DFT results

* diffusion of the pair of substitutional As and a vacancy on Si sites along the Σ5 (001) twist grain boundary in diamond-cubic Si, charge 0: r2SCAN meta-GGA (remark: not checked against measurements) E_seg vs. the same defect in bulk Si (negative = bound) -2.06 eV